DFT results

I-precovered Mo(110) (3.4 I per nm²) with adsorbed Mo(PF<sub>3</sub>)<sub>5</sub>, supercell area of 1.75 nm²
functional: RPBE//rev-vdW-DF2
remark: the same calculation in rev-vdW-DF2 missed its lab check on clean surfaces; an adsorbed state may be short-lived
formation energy taking Mo(s), HF(g), PH<sub>3</sub>(g) and H<sub>2</sub>(g) as the reference states: -4.53 eV

Ru(CO)<sub>2</sub> adsorbed on the Al/Ru-terminated RuAl(110) surface
functional: r²SCAN+rVV10//rev-vdW-DF2
remark: the same calculation in rev-vdW-DF2 missed its lab check; the slab's lower magnetic state isn't used
formation energy taking Ru(s), CH<sub>4</sub>(g), H<sub>2</sub>O(g) and H<sub>2</sub>(g) as the reference states: 2.82 eV

C2 adsorbed on Rh(211) precovered with 3.7 CHC per nm², 1.07 nm² cell
functional: r²SCAN+rVV10//rev-vdW-DF2
remark: the same calculation in rev-vdW-DF2 missed its lab check on clean surfaces; the slab's lower magnetic state isn't used
E<sub>form</sub> using CH<sub>4</sub> gas and H<sub>2</sub> gas as references: 3.85 eV
coverage-induced change in adsorption energy from the clean surface (positive if weaker): 1.26 eV

HCO on CO/Ru(0001) at a precoverage of 5.9 CO/nm², supercell area of 1.02 nm²
functional: rev-vdW-DF2
remark: this method missed its lab check on clean surfaces; an adsorbed state may be short-lived
formation energy referenced to gas-phase CH<sub>4</sub>, H<sub>2</sub>O and H<sub>2</sub>: 1.18 eV
coverage-induced change in adsorption energy from the clean surface (positive if weaker): 0.04 eV

H interstitial in amorphous In-Al-Zn-O (In:Al:Zn = 3:1:2), site mean, E<sub>F</sub> set to the CBM, μ = ½E(H<sub>2</sub>)
functional: DD-PBE0
remark: a learned potential made the glass; not checked against measurements; some of its traps are shallow in r2SCAN, and may ionise in a larger cell
energy of formation for charge state -1: 0.11 eV

a C vacancy near the interface of SiO2 on 4H-SiC(1-100), 5.6 Å into the 4H-SiC from interface 2, at a site bonded to 4 Si, Fermi level at the VBM of 4H-SiC, against graphite
functional: r2SCAN
remark: one site in one model; not checked against measurements
formation energy for a defect charge of +2: 2.40 eV
formation energy for a defect charge of +1: 3.53 eV
formation energy for a defect charge of 0: 4.93 eV
formation energy for a defect charge of -1: 7.14 eV
formation energy for a defect charge of -2: 9.50 eV

near-interfacial germanium vacancy in a SiO<sub>2</sub>/Si<sub>0.75</sub>Ge<sub>0.25</sub> heterostructure ((110) orientation, Si<sub>0.75</sub>Ge<sub>0.25</sub> strained to match Si), 2.8 Å into the Si0.75Ge0.25 from interface 1, at a site bonded to 4 Si, Fermi level at the VBM of Si0.75Ge0.25, against Ge
functional: r2SCAN
remark: one site in one model; the defect moves or rebonds away from this site; not checked against measurements
formation energy for a defect charge of +2: 4.45 eV

single F-for-O substitution in an amorphous oxide with cation composition In:Ga:Zn = 1:3:2, O site, original bond lengths Ga–O 1.85 Å, In–O 2.06 and 2.12 Å, Zn–O 2.47 Å, E<sub>F</sub> at the CBM, referenced to ½F<sub>2</sub> and ½O<sub>2</sub>
functional: DD-PBE0
remark: a learned potential made the glass; not checked against measurements; one site in one model; it settled at another place or with other bonds
energy of formation for charge state +1: -0.44 eV

a Ga vacancy near the interface of SiO2 on the polar faces of Al0.25Ga0.75N, 3.9 Å into the Al0.25Ga0.75N from interface 2, the N face, (000-1), of Al0.25Ga0.75N against SiO2, at a site bonded to 4 N, Fermi level at the VBM of Al0.25Ga0.75N, against α-Ga
functional: r2SCAN
remark: one site in one model; the defect moves or rebonds away from this site; not converged with the cell's size; not checked against measurements
formation energy for a defect charge of +3: 5.63 eV

a Ga vacancy near the interface of Al2SiO5 on GaN(0001), 1.5 Å into the GaN from interface 2, the N face, (000-1), of GaN against Al2SiO5, at a site bonded to 4 N, Fermi level at the VBM of GaN, against α-Ga
functional: HSE06
remark: one site in one model; the defect moves or rebonds away from this site; includes a wider rearrangement of the stack; not converged with the cell's size; a hybrid's energy for a metal is a doubtful reference; not checked against measurements
formation energy for a defect charge of +4: 1.08 eV
formation energy for a defect charge of +3: 1.63 eV

CCHCHCHC adsorbed on Al/Ir-terminated IrAl(110) precovered with 15.6 Al per nm², 1.02 nm² cell
functional: RPBE//rev-vdW-DF2
remark: the same calculation in rev-vdW-DF2 missed its lab check on clean surfaces
E<sub>form</sub> using CH<sub>4</sub> gas and H<sub>2</sub> gas as references: 7.38 eV
coverage-induced change in adsorption energy from the clean surface (positive if weaker): 0.32 eV

CH<sub>3</sub>NC(CH<sub>3</sub>)O adsorbed on the Co (0001) facet
functional: RPBE//rev-vdW-DF2
remark: the same calculation in rev-vdW-DF2 missed its lab check
E<sub>form</sub> using CH<sub>4</sub>, NH<sub>3</sub>, H<sub>2</sub>O and H<sub>2</sub> gases as references: 3.91 eV

interstitial O atom in the vicinity of the a-ZrO<sub>2</sub>/a-Al<sub>2</sub>O<sub>3</sub> interface, 4.9 Å past interface 1 into the amorphous Al<sub>2</sub>O<sub>3</sub>, for q = +2 bound to 2 Al + 1 O, for q = -2 bound to 4 Al, E<sub>F</sub> at the a-ZrO<sub>2</sub> valence-band edge, reference O<sub>2</sub> molecules
functional: HISS
remark: one site in one model; not checked against measurements
formation energy for a defect charge of +1: -0.65 eV
formation energy for a defect charge of 0: 1.02 eV

Ni(C2H5)Cl adsorbed on Al-terminated NiAl(100)
functional: rev-vdW-DF2
remark: this method missed its lab check
formation energy taking Ni(s), CH<sub>4</sub>(g), HCl(g) and H<sub>2</sub>(g) as the reference states: -1.65 eV

interstitial H near the interface of amorphous HfO2 on amorphous In2O3, 2.3 Å into the amorphous In2O3 from interface 1, bonded to 1 O at charge +1, bonded to 2 In at charge -1, Fermi level at the VBM of amorphous In2O3, against H2 molecules
functional: r2SCAN
remark: one site in one model; includes a wider rearrangement of the stack; not checked against measurements
formation energy for a defect charge of +1: -2.35 eV

atomic Al adsorbed on Al/Rh-terminated RhAl(110) precovered with 5.9 P per nm², 1.01 nm² cell
functional: r²SCAN+rVV10//rev-vdW-DF2
remark: the same calculation in rev-vdW-DF2 missed its lab check on clean surfaces; the surface itself rearranges
formation energy, Al(s) reference: -0.81 eV
coverage-induced change in adsorption energy from the clean surface (positive if weaker): -0.26 eV

atomic Si adsorbed on Ru/Si-terminated CsCl-type RuSi(110) precovered with 6.2 P per nm², supercell area of 0.97 nm²
functional: r²SCAN+rVV10//rev-vdW-DF2
remark: the same calculation in rev-vdW-DF2 missed its lab check on clean surfaces
E<sub>form</sub> using SiH<sub>4</sub> gas and H<sub>2</sub> gas as references: 0.43 eV
coverage-induced change in adsorption energy from the clean surface (positive if weaker): 0.35 eV

SiH<sub>3</sub> on Si-precovered (13.4 nm⁻²) Ni-terminated δ-Ni<sub>2</sub>Si(100), b<a<c, supercell area of 1.05 nm²
functional: RPBE//rev-vdW-DF2
remark: the same calculation in rev-vdW-DF2 missed its lab check on clean surfaces; the surface itself rearranges
E<sub>form</sub> using SiH<sub>4</sub> gas and H<sub>2</sub> gas as references: -0.57 eV
coverage-induced change in adsorption energy from the clean surface (positive if weaker): 0.73 eV

CHCCCHCO adsorbed on Ir(100)
functional: r²SCAN+rVV10//rev-vdW-DF2
remark: the same calculation in rev-vdW-DF2 missed its lab check
formation energy referenced to gas-phase CH<sub>4</sub>, H<sub>2</sub>O and H<sub>2</sub>: 5.99 eV

O atom in an interstitial position near the boundary between orthorhombic Hf<sub>0.5</sub>Zr<sub>0.5</sub>O<sub>2</sub>(100) and amorphous SiO<sub>2</sub>, 4.4 Å into the amorphous SiO2 from interface 1, bonded to 2 Si at charge 0, bonded to 2 Si at charge -2, Fermi level at the VBM of orthorhombic Hf0.5Zr0.5O2, against O2 molecules
functional: HISS
remark: one site in one model; the defect moves or rebonds away from this site; not converged with the cell's size; its depth differs with its charge; not checked against measurements
formation energy for a defect charge of -2: 10.05 eV

one H₂O added to a-In-Zn-O (In:Zn = 2:1), either as a molecule or as 2 OH, at a site beside a void where it rests at charge 0 as two hydroxyls, with O bonded to In at 2.26 Å, In at 2.27 Å, In at 2.31 Å, and O bonded to Zn at 1.99 Å, In at 2.18 Å, Zn at 2.25 Å, Fermi level at the conduction band minimum, against water vapour
functional: r2SCAN
remark: a learned potential made the glass; not checked against measurements, and a related check on crystals missed; without dispersion; one site in one model
energy of formation for charge state 0: -1.92 eV

CH<sub>3</sub>CHCH adsorbed on the Si/Ti-terminated Ti<sub>5</sub>Si<sub>3</sub>(0001) surface
functional: r²SCAN+rVV10//rev-vdW-DF2
remark: the same calculation in rev-vdW-DF2 missed its lab check; run without spin, with rev-vdW-DF2's change with spin added; the program warned about an electronic state; some starts fell apart, so it may be short-lived
E<sub>form</sub> using CH<sub>4</sub> gas and H<sub>2</sub> gas as references: 1.40 eV

one N atom replacing one O atom in amorphous In-Ga oxide (In:Ga atomic ratio 1:5), O site, pre-defect bonds 1.86/1.89 Å to Ga and 2.08 Å to In, E<sub>F</sub> = E<sub>C</sub>, vs. ½N<sub>2</sub> and ½O<sub>2</sub>
functional: HSE06 (relaxed in HSE06)
remark: a learned potential made the glass; not checked against measurements, and a related check on crystals missed; one site in one model
energy of formation for charge state 0: 4.58 eV
energy of formation for charge state -1: 3.51 eV

atomic Ni on NiSi<sub>2</sub>(111), Si termination, precovered by 15.6 Ni per nm², supercell area of 1.15 nm²
functional: r²SCAN+rVV10//rev-vdW-DF2
remark: the same calculation in rev-vdW-DF2 missed its lab check on clean surfaces
formation energy, Ni(s) reference: 0.75 eV
coverage-induced change in adsorption energy from the clean surface (positive if weaker): 1.03 eV